First-principles data

tetragonal Cs7Co7O16 (P-4, No. 81) (element: Cs) was studied in r2SCAN+U, where its average binding energy Eb of Cs in the voids of the host lattice equals 2.65 eV per atom, its volumetric strain ΔV/V0 due to filling with Cs equals 3.2 % and its energy above competing phases after full Cs insertion equals 77 meV/atom.